Simulation summary

TaAs2 in I4/mmm / LDA (remark: doubtful: it includes the strain energy of another functional's geometry) / heat of formation: -0.32 eV per atom
LaTlI in P-3m1 / r²SCAN+D3(BJ) / heat of formation: -1.25 eV per atom
Sr3Ca3V4O14 in Cmmm / HSE06 (remark: doubtful: it includes the strain energy of another functional's geometry) / heat of formation: -2.78 eV per atom
monoclinic RhPd3La4 in Cm, monoclinic / r2SCAN / heat of formation: -0.84 eV per atom